1. chalcopyrite CuGaS$_{2}$, ε_[110] = -3%, uniaxial: r2SCAN meta-GGA hole mass (harmonic mean over directions) 0.514 m_e, energy relative to the unstrained cell 5.759 meV/atom, uniaxial stress, positive in tension -3.285 GPa; vs experimental value: unstrained CuGaS2 (chalcopyrite, I-42d): hole mass 0.69 m_e
2. orthorhombic Fe$_{4}$Co$_{3}$PdB$_{4}$ (Amm2, #38), shear strain of +5.4% between the [100] and [010] directions: DFT (PBEsol) net magnetic moment 0.82 μB/atom
3. orthorhombic CsUTiTe$_{5}$ (Pmma, #51): PBEsol+SOC computed band gap 0.00 eV
4. trigonal ordered Hf$_{0.5}$Zr$_{0.5}$S$_{1.75}$Se$_{0.25}$ (P3m1, #156), +2% strain along [0001], no Poisson relaxation: HSE06+D3 computed smallest direct gap 1.846 eV, hole mass (harmonic mean over directions) 0.325 m_e, energy relative to the unstrained cell 0.406 meV/atom, uniaxial stress, positive in tension 0.401 GPa
5. tetragonal Pb$_{3}$Ge$_{2}$Sn (I$\bar{4}$m2, #119): r2SCAN meta-GGA density of states within about 0.2 eV of the Fermi level 0.223 states/eV per atom
6. monoclinic Hf$_{2}$ZrNbO$_{8}$ (C2/m, #12): DFT (PBEsol) volume 12.3 Å³/atom
7. monoclinic In$_{3}$NSb$_{2}$ (Cm, #8): DFT (PBEsol) volume 23.4 Å³/atom
8. triclinic ordered LaIn$_{0.25}$Ga$_{0.75}$O$_{3}$ (P$\bar{1}$, #2): r2SCAN meta-GGA formation energy -2.96 eV/atom